Computed values

Formula, Method, Segregation energy E_seg from the bulk [eV], Electron injection barrier shift [eV]
"Ga-for-Si substitution in layer 3 of a-Ti0.50(Si,Ge)0.50/Si0.5Ge0.5 interface sample 4 (site 1, NN: 3 Ge + 1 Si)", "HSE06 (VASP, unrelaxed, datasets: semicore)", -0.72, 0.416
"substitutional B on Si site 2 of plane 4, with 4 Si nearest neighbors, in sample 5 of an amorphous Ti0.50Si0.50 contact to Si", "r2SCAN (VASP, unrelaxed, k points: 4)", -0.66, 0.622
"substitutional Al on Si site 2 of plane 5, with 4 Si nearest neighbors, in sample 20 of an amorphous Ti0.50Si0.50 contact to Si", HSE06+SOC, -0.26, 1.197
"P for Si in plane 5 (site 8, with 4 Si as neighbours) at a contact of amorphous Ti0.50Si0.50 on Si, wide sample 1", "r2SCAN (our DFT code, unrelaxed)", -0.19, -0.370